DFT results

Compound  Case  Functional  Remark  Result
NH₂/NH-terminated β-Si₃N₄(0001) with 6.0 NH₂ nm⁻² and 6.0 NH nm⁻²  N atom (in C4H12NSi; bonded to 2 C and Si) of the adsorbed product of the step N-H* + SiH2(NEt2)2 → N-SiH2(NEt2)* + HNEt2, coverage 0.67 per nm²  HSE06 ΔSCF on r2SCAN+rVV10 geometries  its lab check passed, but had no case like this; the product may have lower forms  N 1s core-level binding energy (CLBE, from the surface's pre-adsorption vacuum level, aligned to one measured peak) 402.55 eV; N 1s core-level shift with respect to the substrate line 2.12 eV
amorphous SiO₂ surface at a coverage of 4.1 Si-CH₃ groups per nm²  N atom (bonded to 3 C; one of 2 alike) of intact adsorbed 1,3-dimethylimidazol-2-ylidene, coverage 0.69 per nm²  PBEsol ΔSCF on r2SCAN+rVV10 geometries  its lab check passed, but had no case like this; one small patch, and a learned potential made the glass  N 1s core-level binding energy (CLBE, from the surface's pre-adsorption vacuum level, aligned to one measured peak) 406.58 eV